HfNi2Si2 (I4/mmm)
functional: PBEsol
remark: not checked against measurements
spin-summed Fermi surface area: 31.8 Å⁻²
mean Fermi velocity v_F: 5.71 ×10⁵ m/s
density of states at the Fermi level: 0.492 states/(eV atom)

LiPd (P-6m2)
functional: PBEsol
remark: not checked against measurements
spin-summed Fermi surface area: 29.7 Å⁻²
mean Fermi velocity v_F: 8.46 ×10⁵ m/s
density of states at the Fermi level: 0.356 states/(eV atom)

SrNi2Ge (P6_3/mmc)
functional: RPBE
remark: not checked against measurements
spin-summed Fermi surface area: 27.7 Å⁻²
mean Fermi velocity v_F: 5.85 ×10⁵ m/s
density of states at the Fermi level: 0.617 states/(eV atom)

IrO2 (P42/mnm)
functional: TASK
remark: not checked against measurements
spin-summed Fermi surface area: 25.5 Å⁻²
mean Fermi velocity v_F: 3.84 ×10⁵ m/s
density of states at the Fermi level: 0.455 states/(eV atom)

LiNi2Sn (Fm-3m)
functional: TASK
remark: not checked against measurements; the lattice has imaginary phonons at 295 K in one or more functionals
spin-summed Fermi surface area: 41.7 Å⁻²
mean Fermi velocity v_F: 6.65 ×10⁵ m/s
density of states at the Fermi level: 0.541 states/(eV atom)

SrCu2Ga (R-3m)
functional: r2SCAN
remark: not checked against measurements
spin-summed Fermi surface area: 24.9 Å⁻²
mean Fermi velocity v_F: 8.64 ×10⁵ m/s
density of states at the Fermi level: 0.472 states/(eV atom)

CuAuSn (I4/mmm)
functional: r2SCAN
remark: not checked against measurements
spin-summed Fermi surface area: 28.1 Å⁻²
mean Fermi velocity v_F: 11.9 ×10⁵ m/s
density of states at the Fermi level: 0.284 states/(eV atom)

B19 MoPt
functional: HSE06
remark: not checked against measurements
spin-summed Fermi surface area: 27.6 Å⁻²
mean Fermi velocity v_F: 7.27 ×10⁵ m/s
density of states at the Fermi level: 0.382 states/(eV atom)

C40 VSi2 (P6222)
functional: PBEsol
remark: not checked against measurements
spin-summed Fermi surface area: 18.9 Å⁻²
mean Fermi velocity v_F: 2.66 ×10⁵ m/s
density of states at the Fermi level: 0.750 states/(eV atom)

orthorhombic iridium monosilicide
functional: r2SCAN
remark: not checked against measurements; the lattice has imaginary phonons at 295 K in one or more functionals
spin-summed Fermi surface area: 18.1 Å⁻²
mean Fermi velocity v_F: 5.06 ×10⁵ m/s
density of states at the Fermi level: 0.327 states/(eV atom)

nickel monosilicide (NiSi) (Pmmn), with the a axis shorter than b
functional: LAK
remark: not checked against measurements
spin-summed Fermi surface area: 22.0 Å⁻²
mean Fermi velocity v_F: 7.09 ×10⁵ m/s
density of states at the Fermi level: 0.247 states/(eV atom)

NiAs-type IrSn (P63/mmc)
functional: r2SCAN (VASP)
remark: not checked against measurements
spin-summed Fermi surface area: 27.2 Å⁻²
mean Fermi velocity v_F: 9.46 ×10⁵ m/s
density of states at the Fermi level: 0.367 states/(eV atom)

hexagonal tantalum diboride
functional: r2SCAN+SOC
remark: not checked against measurements
spin-summed Fermi surface area: 51.4 Å⁻²
mean Fermi velocity v_F: 10.0 ×10⁵ m/s
density of states at the Fermi level: 0.309 states/(eV atom)

Al5Mo (R-3c)
functional: HSE06
remark: not checked against measurements
spin-summed Fermi surface area: 14.0 Å⁻²
mean Fermi velocity v_F: 7.77 ×10⁵ m/s
density of states at the Fermi level: 0.207 states/(eV atom)

beta-tungsten monoboride
functional: r2SCAN+SOC
remark: not checked against measurements
spin-summed Fermi surface area: 41.6 Å⁻²
mean Fermi velocity v_F: 7.80 ×10⁵ m/s
density of states at the Fermi level: 0.394 states/(eV atom)

hcp rhenium (P6_3/mmc)
functional: r2SCAN+SOC
remark: not checked against measurements; the lattice has imaginary phonons at 295 K in one or more functionals
spin-summed Fermi surface area: 38.6 Å⁻²
mean Fermi velocity v_F: 6.42 ×10⁵ m/s
density of states at the Fermi level: 0.622 states/(eV atom)

YRh2Si2 (I4/mmm)
functional: LAK
remark: not checked against measurements
spin-summed Fermi surface area: 19.3 Å⁻²
mean Fermi velocity v_F: 6.15 ×10⁵ m/s
density of states at the Fermi level: 0.435 states/(eV atom)

D022 Al3Nb (I4/mmm), D022 structure
functional: RPBE
remark: not checked against measurements
spin-summed Fermi surface area: 4.20 Å⁻²
mean Fermi velocity v_F: 3.93 ×10⁵ m/s
density of states at the Fermi level: 0.166 states/(eV atom)

L21 Pd2HfAl
functional: RPBE
remark: not checked against measurements; the lattice has imaginary phonons at 295 K in one or more functionals
spin-summed Fermi surface area: 27.0 Å⁻²
mean Fermi velocity v_F: 5.08 ×10⁵ m/s
density of states at the Fermi level: 0.593 states/(eV atom)

Hf2PbC (P63/mmc)
functional: r2SCAN+SOC
remark: not checked against measurements
spin-summed Fermi surface area: 21.5 Å⁻²
mean Fermi velocity v_F: 7.16 ×10⁵ m/s
density of states at the Fermi level: 0.371 states/(eV atom)

Ni2VAl (Fm-3m)
functional: TASK
remark: not checked against measurements; the lattice has imaginary phonons at 295 K in one or more functionals
spin-summed Fermi surface area: 27.3 Å⁻²
mean Fermi velocity v_F: 3.01 ×10⁵ m/s
density of states at the Fermi level: 0.699 states/(eV atom)

B2 IrAl (Pm-3m)
functional: r2SCAN+SOC
remark: not checked against measurements
spin-summed Fermi surface area: 12.0 Å⁻²
mean Fermi velocity v_F: 8.20 ×10⁵ m/s
density of states at the Fermi level: 0.185 states/(eV atom)

rock-salt TiN (Fm-3m)
functional: LAK
remark: not checked against measurements
spin-summed Fermi surface area: 51.0 Å⁻²
mean Fermi velocity v_F: 7.67 ×10⁵ m/s
density of states at the Fermi level: 0.404 states/(eV atom)

Cu2Al3 (P-3m1)
functional: TASK
remark: not checked against measurements
spin-summed Fermi surface area: 21.2 Å⁻²
mean Fermi velocity v_F: 11.4 ×10⁵ m/s
density of states at the Fermi level: 0.177 states/(eV atom)